crystal, symmetry, case, functional, remark, result
hafnium(III) nitride (HfN), Fm-3m, "freestanding (100) thin film (t = 0.23 nm), 1 monolayer, 300 K, transport along [011]", PBEsol on rescaled r2SCAN geometries, not checked against measurements; functionals differ widely on its moments, ballistic conductance per unit width 4.27 G₀/nm; ballistic conductance per unit cross-sectional area 1.47 ×10¹⁵ S/m²; area-normalized ballistic conductance relative to bulk 1.26; σ/σ_bulk in the constant relaxation time approximation with τ = τ_bulk 0.672
"In-Ga-Zn oxide (amorphous, 1:3:6 metal atomic ratio)", -, "O atom (of a hydroxyl; neighbours Ga at 1.87 Å (which has 4 O), Zn at 2.00 Å (4 O); H at 1.001 Å; 1.0 Å from the defect) at interstitial H (charge -1; as a hydroxyl; nearest metals Ga at 2.5 Å, Zn at 2.5 Å, In at 3.0 Å, In at 3.0 Å and Ga at 3.0 Å)", HSE06 on r2SCAN geometries, "such values missed their lab check; a learned potential made the glass; it may ionize in a larger cell; metals trap two of the electrons, and in HSE06 such forms are almost never as stable as charge +1; the sign means little, as η is near 1", ¹⁷O quadrupole coupling constant (C_Q) 5.15 MHz; electric-field-gradient (EFG) asymmetry η 0.98
a free-standing (101) film of 6 cation layers cut from tetragonal (P42/nmc) HfO2, -, "indexed on a 3.6 × 3.6 × 5.2 Å cell, with 2 H2O taken up on each face, doped with 1 Ti for Hf per 45 Å² cell, dopants in the second cation layer at the face with the lower vacuum level before doping", r2SCAN+rVV10, not checked against measurements; the doped film is only metastable, mean CN_eff(Ti) 4.2; ⟨d_bond⟩ of Ti 1.889 Å; average Bader charge of Ti 2.31 e; mean bond-vector change far from the dopant atoms 0.09 Å
copper (Cu), Fm-3m, "Br atom adsorption on the (111) surface, unreconstructed (557) vicinal, 12.4 Å wide terraces bounded by close-packed A steps (square microfacets), Br in mid-terrace hcp hollows with 3 bonds to terrace Cu, adsorbates 7.6 Å apart parallel to the steps", GGA-PBEsol, not checked against measurements, energy relative to the most stable terrace site 0.04 eV
bare AlN(10-10), -, "ordered monolayer of the carboxylic acid C3H6O2 (R-COOH → RCOO* + H*, R = ethyl, H* on a surface anion), 2.59 molecules per nm², 2 per cell", rev-vdW-DF2, this kind of calculation missed its lab check, "adlayer thickness from the outermost atom of the uncoated surface to that of the adsorbates, disregarding hydrogen 3.9 Å"
"Bi/Pt(111) (single adatom, B step, triangular microfacet)", -, -, RPBE, the program warned about an electronic state, adatom energy at the step bottom relative to the terrace -0.324 eV
4H-carborundum, P63mc, "C-site O neighboring Si on the C site, 4H polytype, charge +1, spin 1/2, on the hexagonal site of C and the quasi-cubic site of C, about Cs symmetry, nucleus: C with 4 Si at 1.88 to 1.89 Å, 4.64 Å from the atom with the most spin", PBEsol on HSE06 geometries, this charge is never the stable one, ¹³C isotropic hyperfine parameter a_iso 16.4 MHz; ¹³C anisotropic hyperfine parameter b (A∥ = a + 2b) 1.48 MHz; integrated spin magnetization in the atom's Voronoi volume 0.017 electrons
Mo(110)/amorphous Al2O3/Mo(110) stack, -, Al atom (bonded to 3 O at 1.82 to 1.86 Å and 3 Mo at 2.78 to 3.00 Å; 2.3 Å into the amorphous Al2O3 from the electrode's outer plane) in a stack, r²SCAN, "one small model of the interface; the stack has a lower, rebuilt form", topological (Bader) charge of Al in the ground state 1.89 e; number of electrons gained by the core-ionized atom in bands within ~1 eV of E_F 0.06
"In-Ga-Zn oxide (amorphous, 4:1:1 metal atomic ratio)", -, "O atom (bonded to 4 In; 2.86 Å from the defect) at an O vacancy with one H 4.0 Å away (charge -1; as H on metal; the missing O was bonded to 4 In; the metals nearest to the vacant site are In at 1.7 Å, In at 1.9 Å, In at 2.0 Å, Zn at 3.7 Å and Ga at 3.8 Å)", r²SCAN, "not checked against measurements; a learned potential made the glass; metals trap two of the electrons, and in HSE06 such forms are almost never as stable as charge +1; without the cell's charged background, about 0.2 eV higher per unit of positive charge; with the core hole its sign may differ", "initial-state ΔBE(O 1s) vs. the O mean in the defect-free film 0.07 eV; O 1s binding energy shift in the initial-state approximation, relative to the same atom without the defect -0.11 eV"
In2O3 with an amorphous structure, -, "O atom (bonded to 4 In at 2.15 to 2.36 Å), defect-free, melt-quenched sample 5", LAK on r2SCAN geometries, such values missed their lab check; a learned potential made the glass, ¹⁷O quadrupole coupling constant (C_Q) 1.06 MHz
clean TiN(100) surface, -, "C atom (in C2H6N; bonded to 3 H and N; one of 2 alike) of the adsorbed product of the step SiMe2(NMe2)2 → SiMe2(NMe2)* + NMe2*, areal coverage of 0.86 per square nanometer", r2SCAN ΔSCF on r2SCAN+rVV10 geometries, not checked against measurements; the product may have lower forms, "initial-state part of the C 1s shift (relative to C bonded to 3 H and N in gaseous SiMe2(NMe2)2, after adding the adsorbate-free surface's work function) -0.13 eV"
bare (010) facet of β-phase Ga2O3, -, "band of the antisymmetric Mo-O stretch of O bonded to Ga and Mo (mixed with the Ga-O stretch of O bonded to Ga and Mo; one mode per cell) at the reacting site after the step MoO2Cl2 → MoO2Cl* + Cl*, cell covering 1.4 square nanometres", GGA-PBEsol, "not checked against measurements; other bonds also changed, which the equation doesn't show; the product may have lower forms", IR intensity per cell from the dynamic dipole normal to the surface 14 km/mol
O vacancy near the o-Hf0.5Zr0.5O2(100)/a-Al2O3 interface, -, "5.1 Å into the amorphous Al2O3 from interface 2, at a site bonded to 3 Al, Fermi level at the VBM of orthorhombic Hf0.5Zr0.5O2, against O2 molecules", HISS, one site in one model; not checked against measurements, defect formation energy in charge state +1 2.97 eV; defect formation energy in charge state 0 6.91 eV
pristine tungsten (110) substrate, -, "surface W atom (bonded to 2 H and 10 W; level with the adsorbate-free surface's top heavy atom) beside reacted H2Se (split into Se (on W) and 2 × H (on W)), areal coverage of 0.88 per square nanometer", r2SCAN ΔSCF on r2SCAN+rVV10 geometries, "its lab check passed, but had no case like this; other products may be lower", "W 4f7/2 BE (vs. E_F, one-point calibration to experiment) 31.28 eV; E_B(W 4f7/2) − E_B(substrate W 4f7/2) -0.12 eV; W 4f7/2 initial-state shift vs. the substrate line 0.07 eV; screening component of the substrate-referenced tungsten 4f7/2 binding-energy shift -0.19 eV"
single-layer GeS with the SnS-type structure, -, "at -2% strain along the zigzag axis with the other axis held, in a form that is relaxed from a start with the two planes slid opposite ways, and the metals close together between the chalcogens, on the polar form's lattice", r²SCAN, not checked against measurements, energy measured from that of the polar phase 109.29 meV per 4-atom cell
amorphous GeSe2, -, "one CH4 molecule, at one cell's lowest site, centred 3.61 Å from the nearest atom of the undisturbed glass, closest contact H to Se 3.09 Å", r2SCAN on r2SCAN+rVV10 geometries, not checked against measurements; a learned potential made the glass, energy of solution from the gas phase (negative if energetically favourable) -0.06 eV
amorphous ternary oxide containing gallium and zinc in a mole ratio of 5 to 1, -, "Ga atom (bonded to 4 O; 3.84 Å from the defect) at an O vacancy with one H 2.9 Å away (charge -1; as H on metal; the missing O was bonded to 3 Ga; the metals nearest to the vacant site are Ga at 1.5 Å, Ga at 1.6 Å, Ga at 2.1 Å, Ga at 3.1 Å and Ga at 3.5 Å)", LAK on r2SCAN geometries, such values missed their lab check; a learned potential made the glass; metals trap two of the electrons, C_Q(⁷¹Ga) -17.5 MHz
amorphous In-Ga-Zn oxide (In:Ga:Zn = 1:2:1), -, "O atom (bonded to 2 Ga and 2 Zn; 3.98 Å from the defect) at an O vacancy holding one H (charge -1; as H on metal; the missing O was bonded to 1 In, 1 Ga and 1 Zn; nearest metals Ga at 1.8 Å, Zn at 2.1 Å, In at 2.6 Å, Zn at 3.0 Å and Ga at 3.2 Å)", LAK on r2SCAN geometries, "such values missed their lab check; a learned potential made the glass; it may ionize in a larger cell; metals trap two of the electrons, and in HSE06 such forms are almost never as stable as charge +1", ¹⁷O quadrupole coupling constant (C_Q) -1.70 MHz
"In-Ga-Zn oxide (amorphous, 2:1:3 metal atomic ratio)", -, "O atom (bonded to 1 In, 1 Ga and 1 Zn; 2.76 Å from the defect) at an O vacancy holding one H (charge -1; as H on metal; the missing O was bonded to 1 In and 2 Zn; nearest metals Zn at 1.2 Å, In at 1.8 Å, Zn at 2.0 Å, Zn at 3.2 Å and Zn at 3.3 Å)", r²SCAN, "not checked against measurements; a learned potential made the glass; it may ionize in a larger cell; metals trap two of the electrons, and in HSE06 such forms are almost never as stable as charge +1; without the cell's charged background, about 0.2 eV higher per unit of positive charge; with the core hole its sign may differ", "initial-state ΔBE(O 1s) vs. the O mean in the defect-free film -0.05 eV; O 1s binding energy shift in the initial-state approximation, relative to the same atom without the defect -0.10 eV"
AlAs, F-43m, "recoiling Al atom, bonded to 4 As, 144-atom cell at 0 K, kicked along [-1 0.15 0.55], 46° from pointing at a bonded neighbour, on a line that passes 1.1 Å from the As atom 4.6 Å ahead, one trajectory after a recoil of 29.7 eV", PBEsol on r2SCAN geometries, not checked against measurements, maximum potential energy along the trajectory relative to the perfect crystal 19.66 eV
monoclinic hafnium dioxide, -, "Hf-site Nb neighboring a Hf-site vacancy, most favourable atomic arrangement for each defect charge", DD-r2SCAN, not checked against measurements, "minimum eigenvalue of the elastic dipole tensor P(q = -3), electron chemical potential at the VBM (positive for a defect that expands the host) 0.4 eV; P_2 (principal elastic dipole components ordered P_1 ≤ P_2 ≤ P_3, positive = expansive), q = -3, E_F = E_VBM 0.7 eV; highest principal component of the elastic dipole tensor, P_max (charge state -3, Fermi level at the valence band maximum, positive for expansion of the host) 15.7 eV"
an O vacancy near the interface of amorphous HfO2 on monolayer WS2, -, "4.3 Å into the amorphous HfO2 from interface 2, at a site bonded to 4 Hf, Fermi level at the VBM of monolayer WS2, against O2 molecules", r2SCAN+rVV10, one site in one model; not checked against measurements, defect formation energy in charge state +1 3.70 eV; defect formation energy in charge state 0 5.97 eV
reaction Zr(cyclo[C(CH2)CHCHCHCH])(CH3O)(MeCp)(CH3)* → Zr(CH3O)(MeCp)(CH3)* + cyclo[C(CH2)CHCHCHCH]* on Si-terminated ZrSi2(021) (axes c < a < b), -, -, r2SCAN+rVV10//rev-vdW-DF2, the same calculation in rev-vdW-DF2 missed its lab check, activation energy from the adsorbed reactant 1.40 eV
oxygen vacancy with 2 incorporated fluorine atoms near the interface of monoclinic HfO2(001) on amorphous SiO2, -, "m-HfO2 side of interface 1, defect-interface separation 1.5 Å", HISS, one site in one model; a lower state of another sort isn't counted; not checked against measurements, "passivation reaction energy (negative if exothermic) exchanging atoms with F2 molecules (Fermi level at mid-gap of monoclinic HfO2) -9.29 eV; passivation reaction energy (negative if exothermic) from 2 HF, releasing H2 (Fermi level at mid-gap of monoclinic HfO2) -3.21 eV"